DFT results

Task: estimate the r2SCAN (our DFT code, on VASP's structure) result for the B-on-Si defect in atomic layer 4 (site 2, next to 4 Si atoms) of the Si/amorphous Ti0.50Si0.50 junction, sample 10.
Answer: segregation energy from the bulk -0.31 eV and shift of the electron barrier 0.790 eV

Q: What does r2SCAN meta-GGA give for a (11-23) grain boundary in Ru with C in hole 2?
A: The segregation energy per defect is -1.41 eV and the excess volume is 0.410 Å.

Q: What does r2SCAN (VASP, relaxed) give for the P-on-Si defect in atomic layer 5 (site 1, next to 4 Si atoms) of the Si/amorphous Ti0.33Si0.67 junction, sample 1?
A: The segregation energy from the bulk is -0.35 eV, the shift of the electron barrier is -0.998 eV and the volume added by the dopant is -0.693 Å³.

Q: What does r2SCAN meta-GGA give for Sb_Si at the a-Ni0.50Si0.50/Si contact (sample 4, plane 1, site 1, neighbours: 1 Ni, 3 Si)?
A: The volume added by the dopant is 8.12 Å³, the energy left once the dopant is taken out is 0.00070 eV and the volume change left once the dopant is taken out, in size is 0.32 Å³.

Q: What does r2SCAN meta-GGA give for the copper Σ11(113) boundary hosting oxygen in interstitial void no. 2?
A: The excess volume is 0.597 Å and the specific resistance is 1.455 fΩ m².

Q: What does LDA (Quantum ESPRESSO, on a learned potential's structure, mesh ang: 32) give for the Ru (10-11) grain boundary with S at interstitial site 2?
A: The segregation energy per defect is -1.21 eV and the boundary energy is -0.85 J/m².

Task: estimate the HSE06 + SOC result for the B-doped a-Ti0.50(Si,Ge)0.50/Si0.5Ge0.5 interface (sample 16, dopant on Si site 3 in layer 1, coordination 2 Ti + 1 Ge + 2 Si).
Answer: segregation energy from the bulk -0.37 eV and shift of the electron barrier 0.094 eV

Task: estimate the the mean of r2SCAN and BEEF-vdW result for O2 on the (0001) face of osmium with 3/8 of a monolayer of O adatoms at sites away from the pair.
Answer: O2 dissociation barrier 0.00 eV, O2 dissociative adsorption energy -3.76 eV and work function before O2 arrives 5.70 eV

Q: What does HSE06 hybrid DFT give for O hopping along Si⁰-Si²⁺-O at a Si(001)/SiO2 interface, model B (entry 20: Si-Si 2.36 Å, Si-O-Si 142°)?
A: The formation energy relative to the atom in crystalline Si is -1.17 eV.

Q: What does r2SCAN (CP2K, relaxed, cutoff ry: 1400, force limit: 0.015, mesh: 1) give for Si diffusion at the SiO2/Si(001) interface via the CH2–Si⁴⁺–O path with CH2 replacing one O (model A, around 19, ∠Si–O–Si = 144° and 155°)?
A: The energy change in the hop is 0.690 eV.

Task: estimate the HSE06 + SOC result for the amorphous Ti0.50(Si,Ge)0.50 contact to Si0.5Ge0.5 with Si replaced by Sb at film site 22 (neighbouring atoms 7 Ti, 1 Ge and 1 Si, wide sample 4).
Answer: segregation energy from the bulk -0.93 eV and shift of the electron barrier -0.015 eV

Task: estimate the r2SCAN meta-GGA result for P for Si in plane 2 (site 1, with 2 Ge and 2 Si as neighbours) at a contact of amorphous Ti0.62(Si,Ge)0.38 on Si0.5Ge0.5, sample 2.
Answer: volume added by the dopant 1.70 Å³, energy left once the dopant is taken out 0.0027 eV and volume change left once the dopant is taken out, in size 0.068 Å³

Task: estimate the r2SCAN (our DFT code, on VASP's structure) result for S substituting for Ge in plane 3 at the interface of amorphous Ti0.62(Si,Ge)0.38 on Si0.5Ge0.5 (site 3, with 1 Ti, 1 Ge and 2 Si neighbors, sample 3).
Answer: segregation energy from the bulk -2.12 eV and shift of the electron barrier -0.440 eV

Task: estimate the the mean of r2SCAN and BEEF-vdW result for oxygen on Mo(110) at +1% strain.
Answer: O adsorption energy at 1/4 ML -4.29 eV, O adsorption energy from 1/4 to 1/2 ML -3.99 eV, O adsorption energy from 1/2 to 1 ML -3.46 eV, change in work function at 1/4 ML 0.03 eV, upright O vibration at 1/4 ML 474 cm⁻¹ and energy of swapping the top two layers under oxygen 0.00 eV/atom

Q: What does HSE06 + SOC give for P_Si in the film at the a-Ni0.50Si0.50/Si interface (sample 3, site 1, neighbors: 1 Ni, 3 Si)?
A: The segregation energy from the bulk is -1.07 eV and the shift of the electron barrier is -0.114 eV.

Task: estimate the HSE06 + SOC result for the Sn-on-Si defect in atomic layer 5 (site 3, next to 4 Si atoms) of the Si/amorphous Ni0.50Si0.50 junction, sample 4.
Answer: segregation energy from the bulk 0.06 eV and shift of the electron barrier -0.026 eV

Q: What does kinetic Monte Carlo on the mean of r2SCAN and BEEF-vdW give for oxygen on Re(0001), after 12 L of O2 at 400 K (remark: a saddle wasn't confirmed)?
A: The oxygen coverage is 0.52 ML.

Task: estimate the the mean of r2SCAN and BEEF-vdW result for chemisorbed O on 1 ML Ta/Mo(110).
Answer: O adsorption energy from 1/2 to 1 ML -3.61 eV and energy of swapping the top two layers under oxygen 0.25 eV/atom

Q: What does r2SCAN meta-GGA give for the Ru (10-12) grain boundary with O at interstitial site 1?
A: The segregation energy per defect is -2.07 eV, the boundary energy is -0.933 J/m², the excess volume is 0.511 Å and the specific resistance is 0.749 fΩ m².

Q: What does r2SCAN meta-GGA give for the in-film S-on-Si substitution with 4 Ti and 5 Si neighbours at the a-Ti0.50Si0.50-on-Si contact (site 8, wide sample 4)?
A: The volume added by the dopant is 5.79 Å³, the energy left once the dopant is taken out is 0.00085 eV and the volume change left once the dopant is taken out, in size is 0.55 Å³.

Q: What does HSE06 (our DFT code, on a learned potential's structure, coarse mesh) give for a Σ11(332) grain boundary in Rh, second form, with C in hole 1 and H in hole 2 and S for its roomy atom and C for its tight atom?
A: The segregation energy per defect is -0.31 eV and the boundary energy is 0.99 J/m².

Q: What does ωB97M-V (Psi4, def2-TZVPD) give for CO leaving F(H3SiO)2Si-OCF?
A: The reaction energy is -2.244 eV.

Task: estimate the BEEF-vdW (VASP, free layers: 3, k points: 12, layers: 6) result for the +3%-strained Rh(1 ML)/Os(0001) surface with adsorbed oxygen.
Answer: O adsorption energy at 1/4 ML -1.82 eV and change in work function at 1/4 ML 0.49 eV

Task: estimate the HSE06 (VASP) result for O2 on the (110) face of vanadium with 3/8 of a monolayer of O adatoms at sites away from the pair.
Answer: O2 dissociation barrier 0.04 eV, O2 dissociative adsorption energy -9.28 eV and work function before O2 arrives 4.88 eV

Task: estimate the r2SCAN (our DFT code, on a learned potential's structure, lead ang: 30, mesh ang: 30, transmission mesh ang: 130) result for a Σ3(111) grain boundary in W with Cl in hole 1.
Answer: specific resistance 1.708 fΩ m²

Q: What does CCSD(T) (PySCF, basis: def2-TZVPD) give for the insertion of Si(OH)2 into H3Si-OH?
A: The binding energy of the complex is 11.50 kJ/mol.

Task: estimate the kinetic Monte Carlo on the mean of r2SCAN and BEEF-vdW result for O/Ru(0001) after exposure to 30 L of O2 at 200 K.
Answer: oxygen coverage 0.78 ML

Q: What does r2SCAN (our DFT code, on a learned potential's structure, grain ang: 15, mesh ang: 48, relaxed ang: 10) give for the ruthenium (10-12) grain boundary co-doped with carbon (interstitial site 3) and sulfur (tight substitutional site)?
A: The segregation energy per defect is -0.91 eV.

Task: estimate the the mean of r2SCAN and BEEF-vdW result for oxygen on a monolayer of Tc on Pd(111) at -2.2% strain.
Answer: O adsorption energy at 1/4 ML -3.68 eV, upright O vibration at 1/4 ML 485 cm⁻¹ and energy of swapping the top two layers under oxygen 0.76 eV/atom

Task: estimate the ωB97M-V (Psi4) result for the insertion of SiF(OH) into H3Si-SiH3.
Answer: reaction energy -91.51 kJ/mol

Task: estimate the HSE06 + SOC result for Ga for Si in plane 2 (site 1, with 4 Si as neighbours) at a contact of amorphous Ti0.33Si0.67 on Si, sample 2.
Answer: segregation energy from the bulk -0.44 eV and shift of the electron barrier 0.124 eV

Task: estimate the PET-MAD (a learned potential, repeats: 2x2x1) result for the O–Si(IV)–O migration step for platinum at the model G interface between Si(110) and SiO2 (around site 18, Si–O–Si angles of 137° and 153°) with -0.1% applied strain.
Answer: energy change in the hop 1.38 eV